First-principles data

Within DD-PBE0 on HSE06 geometries, N on C's site in C [Fd-3m] (charge 0, spin 1/2, about C3v symmetry, nucleus: C with 4 C at 1.54 to 1.55 Å, 2.52 Å from the atom with the most spin, mean of 6 alike) is found to have an isotropic ¹³C hyperfine coupling constant of 9.16 MHz, a dipolar ¹³C hyperfine coupling constant T (A∥ = a_iso + 2T) of 1.14 MHz and a Voronoi atomic spin population ρ of 0.009 electrons.
polar orthorhombic (Pca21) ZrO2 with Mg on 3.12% of the cation sites and Mo on 3.12% of the cation sites (stress-free, one quasi-random Zr30MgMoO64 cell) was studied in r2SCAN (remark: not checked against measurements), where its one third of the trace of the optical dielectric tensor equals 5.10.
an extra O atom in amorphous Ti42Si8N50 (mean over cells, most stable site half filled in equilibrium with ideal triplet O2 gas) was studied in r2SCAN (remark: not checked against measurements; a learned potential made the glass), where its lg(p_gas/bar) at 25 °C equals -150.8, its lg(p_gas/bar) at 100 °C equals -118.6 and its lg(p_gas/bar) at 400 °C equals -61.6.
The etch step (*O)3Si(OH) + HBr(g) → (*O)3SiBr + H2O(g) (HBr replacing OH) on α-cristobalite SiO2(101) with 4.9 Q3 silanols per nm² (cell area 1.63 nm²) was studied in transition-state theory on ωB97M-V//r²SCAN+rVV10 with a CCSD(T) cluster correction (remark: r2SCAN+rVV10 missed its lab check on barriers), where its log10 of the rate per vacant site in s⁻¹ for barrier crossing from the gas phase, 1 Torr and 25 °C equals -13.8, its log10 of the rate per vacant site in s⁻¹ for barrier crossing from the gas phase, 1 Torr and 250 °C equals -6.9, its log10 of the rate per vacant site in s⁻¹ for barrier crossing from the gas phase, 1 Torr and 600 °C equals -3.1, its base-10 logarithm of the forward rate constant in s⁻¹ at 25 °C, with the adsorbed state as the initial state equals -7.3 and its base-10 logarithm of the forward rate constant in s⁻¹ at 250 °C, with the adsorbed state as the initial state equals 1.3.
Within B2GP-PLYP-D3(BJ)//ωB97X-D3(BJ), the dissociation of an isolated GeH3Br molecule into GeH3 and Br⁻ upon capture of a free electron (remark: not checked against measurements) is found to have a thermochemical threshold E_th(0 K) of 0.27 eV.
Within optB88-vdW//rev-vdW-DF2, the reaction SiH3I* → SiH2I* + H* on Si-terminated NbSi2(10-12) (remark: the same calculation in rev-vdW-DF2 missed its lab check; it probably has a faster way to split; the saddle is mainly another motion than the bond's breaking) is found to have a forward activation barrier from the adsorbed reactant of 0.13 eV and an apparent activation barrier, referenced to the gas-phase reactant of -0.40 eV.
Within r²SCAN+rVV10, the etch step F2(g) → F (on 1 Al) + F (on 1 O) (F2 breaking its F-F bond) on α-Al2O3 (0001) surface without adsorbates (in-plane cell area of 1.37 nm²) (remark: not checked against measurements; no saddle was found) is found to have a ΔE‡ relative to the initial state of the path of 0.00 eV.
an isolated neutral Cr–Ta atom pair (lowest state found, E(AB) − E(A) − E(B)) was studied in scalar-relativistic MP2 (remark: not checked against measurements; lacks spin-orbit coupling, which matters here), where its V(r = 1 Å) equals 113.5 eV and its V(r = 1.1 Å) equals 63.03 eV.
Within scalar-relativistic CCSD(T), an isolated neutral Na–In atom pair (vs. E_cm, classical scattering on the repulsive part of V(r), lowest state found) (remark: not checked against measurements) is found to have a diffusion cross section at 100 eV of 3.59 Å², a diffusion cross section at 300 eV of 2.15 Å², a diffusion cross section at 1000 eV of 1.05 Å² and a diffusion cross section at 3000 eV of 0.496 Å².
Within r²SCAN+rVV10, the reaction Zr(hfac)3* + F* → Zr vacancy + ZrF(hfac)3(g) at a top Zr atom (originally bonded to 6 F) on β-ZrF4(100) (1.54 nm² cell) (remark: not checked against measurements; a state may be metastable; crowded by its periodic images) is found to have an E_des of the etch product of 3.30 eV.
gaseous Si(O)MeCl (name: chloro(methyl)oxosilicon) was studied in PBE0-D3(BJ)//ωB97X-D3(BJ) (remark: not checked against measurements), where its vertical IP equals 10.49 eV, its adiabatic ionization energy equals 9.96 eV, its EA_adiab equals 1.12 eV and its vertical electron detachment energy of the anion equals 2.25 eV.
Within ωB97M-V/SMD//B3LYP-D4 with no outer waters, Al(HP2O7)(OH)(H2O)3⁻ (aq) (octahedral, singlet, ligand bound by 2 phosphoryl O, protonated at phosphoryl O; ligand, in any protonation state: pyrophosphate) is found to have an Al partial atomic charge (IAO) of 1.44 e, a HP2O7 ligand charge (IAO) of -2.40 e, a net charge of the coordinated OH group in the intrinsic atomic orbital basis of -0.54 e, a mean net charge per inner-sphere water molecule in the intrinsic atomic orbital basis of 0.17 e and a q_IAO(most positive H) of 0.447 e.